Calculated properties

Q: What does r²SCAN on r²SCAN+rVV10 geometries give for a free-standing (001) film of 6 cation layers cut from polar orthorhombic (Pca21) ZrO2 (polar axis c, 1×2 cell, with 2 × (OH⁻ added on the positive face and H⁺ added on the negative face), doped with 2 Y for Zr and 1 O vacancy per 53 Å² cell, dopants in the outermost cation layer at the polarization's negative face) (remark: not checked against measurements; includes a lasting rearrangement of the host; sensitive to the arrangement of H)?
A: The change on doping in the vacuum-level step (polarization's positive face minus polarization's negative face) is -0.80 eV.